Calculated properties

When WInN3 (Pmc21, no. 26) is calculated with PBEsol, the volumetric mass density is 9.180 g/cm³, the average nearest-neighbor distance is 1.943 angstrom, the lattice parameter along the a axis is 3.569 angstrom, the lattice constant c is 5.680 angstrom and the average distance from the In site to its 8 nearest neighbors is 2.543 angstrom.

We ran r2SCAN on CuCo9WTi (R3m, no. 160) (uniaxial [1-100] strain of +1.5%) (remark: doubtful) and found that its density of states within about 0.4 eV of the Fermi energy is 0.808 states/eV per atom, its spin polarization near EF is -63.22 %, its max. atomic spin moment ms is 1.666 μB, its strain-induced change in total energy is 1.636 meV per atom and its applied uniaxial stress (σ > 0 for tension) is 2.946 GPa.

When Au2BaGeS2Se2 (P21212, no. 18) is calculated with PBEsol, the ΔEf is -0.71 eV atom⁻¹.

We ran PET-OMat-S (machine-learned potential) on GaCrMn2O6 (R3, no. 146) (remark: without LO-TO splitting) and found that its maximum zone-center phonon frequency (no LO-TO splitting) is 619 cm-1.

We ran HSE06 on Ag2BaGe3 (P6/mmm, no. 191) and found that its calculated band gap is 0.00 eV.

When In2Ge2O7 (Fd-3m, no. 227) (+0.75% (111) biaxial strain) is calculated with r2SCAN, the calculated minimum direct band gap is 2.023 eV. Experimentally, unstrained In2Ge2O7 (C2/m) has a band gap of 4.43 eV.

When MgCd3Se3Te (Pmm2) (+0.5% biaxial strain in the (001) plane) is calculated with r2SCAN, the V/N is 24.0 Å3/atom.

When In5Ni (I4/mcm, no. 140) (-0.75% (001) biaxial strain) is calculated with PET-OMat-S (machine-learned potential), the strain-induced change in total energy is 0.504 meV per atom and the half-trace of the in-plane stress tensor (compression negative) is -0.479 GPa.

We ran r2SCAN on LaMn2Si2C (P4/mmm) (no spin) and found that its density of states within about 0.4 eV of the Fermi energy is 0.678 states/eV per atom.

When C6N4 (P21/c, no. 14) is calculated with DD-RSH-CAM, the calculated minimum direct band gap is 4.529 eV.

When Pt2MnSb (I4/mmm, no. 139) is calculated with LDA, the V/N is 15.6 Å3/atom.

When LiHg2GaTe4 (I-4) is calculated with MACE-MPA-0 (machine-learned potential), the VRH shear modulus G is 11.80 GPa, the Hill Young's modulus EH is 30.75 GPa, the c11 is 36.00 GPa, the c12 is 20.97 GPa, the c13 is 21.05 GPa and the c33 is 35.30 GPa.

We ran PBEsol on Cu4Co (P42/m, no. 84) and found that its V/N is 11.2 Å3/atom.

When AlGaN2 (P63mc, no. 186) is calculated with r2SCAN+D3(BJ), the V/N is 10.4 Å3/atom.

When Nb2Ti3Mo4 (P-3m1) is calculated with r2SCAN, the density of states within about 0.2 eV of the Fermi energy is 1.022 states/eV per atom, the VRH shear modulus G is 52.71 GPa, the Hill Young's modulus EH is 144.3 GPa, the c11 is 253.6 GPa, the c12 is 150.1 GPa and the c13 is 139.8 GPa.

When CrNi2Al3 (P4/mmm) (-2% biaxial strain in the (001) plane) is calculated with PBEsol (remark: not the ground state), the V/N is 12.1 Å3/atom.

We ran HSE03 on Al4Ru2PtCo (P4mm, no. 99) (same cell size and shape as CoPtNi2Al4) and found that its calculated band gap is 0.00 eV.

When Pt3Ni2Al (Cmmm) is calculated with vdW-DF-cx, the magnetization M is 0.19 μB per atom.

We ran r2SCAN on Sn7Si (P-4m2, no. 115) and found that its V/N is 33.2 Å3/atom.

We ran PET-MAD-S 1.6+D3(BJ) (machine-learned potential) on Ga5In3Se5S3 (P3m1, no. 156) (at a pressure of 1 GPa) and found that its V/N is 24.3 Å3/atom.

When CsBiS2 (R3m) is calculated with LDA, the ΔEf is -0.90 eV atom⁻¹.

When SnTi2SSe5 (P3m1) is calculated with rev-vdW-DF2, the ΔEf is -0.89 eV atom⁻¹.

We ran LDA on Bi2CN2O2 (P63/mmc, no. 194) and found that its hole effective mass (harmonic mean over directions) is 1.593 mₑ.

When CdHgZn2Te4 (Cm) is calculated with optB86b-vdW (remark: doubtful: the gap is so narrow that the bands may be inverted), the me* is 0.03 mₑ.

When WFeSe4 (P2/c, no. 13) is calculated with PET-OMat-S (machine-learned potential), the lowest optical-branch frequency at the BZ center (negative for an imaginary mode) is 68.19 cm-1.

We ran WC on VMnFeGa (F-43m) and found that its calculated band gap is 0.00 eV.

We ran GFN1-xTB (tight binding) on TiV3C3 (R3m) (-1.5% biaxial strain in the (0001) plane) and found that its strain-induced change in total energy is 2.651 meV per atom and its half-trace of the in-plane stress tensor (compression negative) is -4.652 GPa.

When Al2Hg5 (C2/c, no. 15) is calculated with PET-OMAD-S (machine-learned potential), the ΔEf is 0.02 eV atom⁻¹.

We ran HSE06 on PbCs2Cl5Br (I4mm, no. 107) and found that its calculated minimum direct band gap is 2.419 eV.

We ran GW (G0W0@PBE) on AlGaCu2O4 (P-3m1, no. 164) (+1.6% (0001) biaxial strain) and found that its calculated minimum direct band gap is 3.441 eV.

We ran PET-MAD-S 1.6+D3(BJ) (machine-learned potential) on IrSF (P3m1, no. 156) and found that its ΔEf is -0.95 eV atom⁻¹.

We ran MACE-MPA-0 (machine-learned potential) on CrW3C2N2 (P-6m2) (remark: without LO-TO splitting) and found that its maximum zone-center phonon frequency (no LO-TO splitting) is 698 cm-1.